First-principles data

- bare Mo(110), C atom (bonded to H and 2 O, and to Mo of the surface) of intact adsorbed HCOOH, coverage 0.89 per nm²: RPBE ΔSCF on r2SCAN+rVV10 geometries C 1s core-level binding energy relative to EF (calibrated against one experimental peak) 286.15 eV
- clean CoSi2(111) surface with Si–Co–Si trilayer termination, C atom (bonded to 3 H and Si; one of 3 alike) of intact adsorbed SiMe3(OMe), coverage 0.91 per nm²: PBEsol ΔSCF on r2SCAN+rVV10 geometries (remark: its lab check passed, but had no case like this; the hole is probably overscreened in this small cell) C 1s core-level binding energy relative to EF (calibrated against one experimental peak) 284.45 eV
- clean Ir(111), C atom (bonded to H, 2 C and Ir; one of 6 alike) of intact adsorbed (1,3-cyclohexadiene)(methylcyclopentadienyl)iridium, coverage 0.98 per nm²: RPBE ΔSCF on r2SCAN+rVV10 geometries (remark: its lab check passed, but had no case like this; partly dissociated, with a bond stretched by over 18%) C 1s core-level binding energy relative to EF (calibrated against one experimental peak) 284.51 eV
- clean Cu(111), C atom (in CH3S; bonded to 3 H and S; one of 2 alike) of reacted Me2S2 (split into 2 × CH3S (on Cu)), coverage 1.14 per nm²: r2SCAN ΔSCF on r2SCAN+rVV10 geometries (remark: its lab check passed, but had no case like this; other products may be lower) C 1s core-level binding energy relative to EF (calibrated against one experimental peak) 284.52 eV
- amorphous SiO2 surface at a coverage of 4.1 Si-CH3 groups per nm², C atom (in a molecule with no bond to the surface; bonded to 3 H and C; one of 3 alike) of intact adsorbed dicobalt hexacarbonyl tert-butylacetylene, coverage 0.69 per nm²: PBEsol ΔSCF on r2SCAN+rVV10 geometries (remark: its lab check passed, but had no case like this; one small patch, and a learned potential made the glass) binding energy Eb of the carbon 1s level with respect to the vacuum level of the surface without adsorbates (calibrated to one measured line) 289.39 eV
- clean (10-10) surface of wurtzite ZnO, C atom (in C2H6N; bonded to 3 H and N; one of 4 alike) of the adsorbed product of the step Hf(NMe2)3* → Hf(NMe2)2* + NMe2* (earlier: Hf(NMe2)4 dissociates at its bond to NMe2), coverage 0.75 per nm²: r2SCAN ΔSCF on r2SCAN+rVV10 geometries (remark: its lab check passed, but had no case like this; the product may have lower forms) binding energy Eb of the carbon 1s level with respect to the vacuum level of the surface without adsorbates (calibrated to one measured line) 290.64 eV
- clean α-Al2O3(0001), C atom (in CF; bonded to F, and to O and Al of the surface) of reacted CF2 (split into CF (on Al and O) and F (on Al)), coverage 0.73 per nm²: PBEsol ΔSCF on r2SCAN+rVV10 geometries (remark: its lab check passed, but had no case like this; other products may be lower; less sure, as electrons probably drifted into a level that the hole pulls down) binding energy Eb of the carbon 1s level with respect to the vacuum level of the surface without adsorbates (calibrated to one measured line) 293.57 eV
- (10-10)-oriented AlN whose outermost Al atoms each carry one NH2 and whose outermost N atoms each carry one H, C atom (in C3H9AlNO; bonded to 3 H and C; one of 2 alike) of the adsorbed product of the step N-AlMe(OiPr)* + NH3 → N-Al(NH2)(OiPr)* + CH4 (earlier: AlMe2(OiPr) monomer binds at N-H and loses Me as CH4), coverage 1.08 per nm²: HSE06 ΔSCF on r2SCAN+rVV10 geometries (remark: its lab check passed, but had no case like this; the product may have lower forms) binding energy Eb of the carbon 1s level with respect to the vacuum level of the surface without adsorbates (calibrated to one measured line) 289.40 eV